Simulation summary

[LAK + Boltzmann transport with a constant mean free path] Li2CuAs (P63/mmc), r2SCAN structure (remark: not checked against measurements): orbital MR (B ⊥ I, Bλ = 100 T nm, three-axis average) = 4.2 %, orbital MR (B ⊥ I, Bλ = 1000 T nm, three-axis average) = 88 %, three-axis-averaged longitudinal orbital magnetoresistance at Bλ = 100 T·nm = 0.20 %, three-axis-averaged longitudinal orbital magnetoresistance at Bλ = 1000 T·nm = 3.5 %
[LAK + Boltzmann transport with a constant mean free path] Li2AgSn (F-43m), r²SCAN geometry (remark: not checked against measurements): orbital MR (B ⊥ I, Bλ = 100 T nm, three-axis average) = 0.62 %, orbital MR (B ⊥ I, Bλ = 1000 T nm, three-axis average) = 22 %, three-axis-averaged longitudinal orbital magnetoresistance at Bλ = 100 T·nm = 0.53 %, three-axis-averaged longitudinal orbital magnetoresistance at Bλ = 1000 T·nm = 17 %
[r2SCAN + SOC + Boltzmann transport with a constant mean free path] B2 ScCd, r²SCAN geometry (remark: not checked against measurements): orbital MR (B ⊥ I, Bλ = 100 T nm, three-axis average) = 0.87 %, orbital MR (B ⊥ I, Bλ = 1000 T nm, three-axis average) = 21 %, three-axis-averaged longitudinal orbital magnetoresistance at Bλ = 100 T·nm = 0.11 %, three-axis-averaged longitudinal orbital magnetoresistance at Bλ = 1000 T·nm = 2.9 %
[HSE06 + Boltzmann transport with a constant mean free path] TiRuGe (Ima2), DFT-r2SCAN optimised structure, c0 < a0 < b0 (remark: not checked against measurements): orbital MR (B ⊥ I, Bλ = 100 T nm, three-axis average) = 1.5 %, orbital MR (B ⊥ I, Bλ = 1000 T nm, three-axis average) = 44 %, three-axis-averaged longitudinal orbital magnetoresistance at Bλ = 100 T·nm = 0.50 %, three-axis-averaged longitudinal orbital magnetoresistance at Bλ = 1000 T·nm = 8.2 %
[LAK + Boltzmann transport with a constant mean free path] LuAu3Al7 (R-3c), r²SCAN geometry (remark: not checked against measurements): orbital MR (B ⊥ I, Bλ = 100 T nm, three-axis average) = 2.4 %, orbital MR (B ⊥ I, Bλ = 1000 T nm, three-axis average) = 53 %, three-axis-averaged longitudinal orbital magnetoresistance at Bλ = 100 T·nm = 1.5 %, three-axis-averaged longitudinal orbital magnetoresistance at Bλ = 1000 T·nm = 30 %
[LAK + Boltzmann transport with a constant mean free path] SrPd2Bi2 (P21/m), r2SCAN structure, axes b < a < c (remark: not checked against measurements; without dispersion, so weakly bound layers or chains may lie too far apart): orbital MR (B ⊥ I, Bλ = 100 T nm, three-axis average) = 3.5 %, orbital MR (B ⊥ I, Bλ = 1000 T nm, three-axis average) = 68 %, three-axis-averaged longitudinal orbital magnetoresistance at Bλ = 100 T·nm = 1.8 %, three-axis-averaged longitudinal orbital magnetoresistance at Bλ = 1000 T·nm = 23 %
[r2SCAN + SOC + Boltzmann transport with a constant mean free path] L12 Zr3In, r²SCAN geometry (remark: not checked against measurements): orbital MR (B ⊥ I, Bλ = 100 T nm, three-axis average) = 1.5 %, orbital MR (B ⊥ I, Bλ = 1000 T nm, three-axis average) = 31 %, three-axis-averaged longitudinal orbital magnetoresistance at Bλ = 100 T·nm = 0.77 %, three-axis-averaged longitudinal orbital magnetoresistance at Bλ = 1000 T·nm = 11 %
[LAK + Boltzmann transport with a constant mean free path] PdGa (P213), r2SCAN structure (remark: not checked against measurements): orbital MR (B ⊥ I, Bλ = 100 T nm, three-axis average) = 1.7 %, orbital MR (B ⊥ I, Bλ = 1000 T nm, three-axis average) = 63 %, three-axis-averaged longitudinal orbital magnetoresistance at Bλ = 100 T·nm = 0.69 %, three-axis-averaged longitudinal orbital magnetoresistance at Bλ = 1000 T·nm = 16 %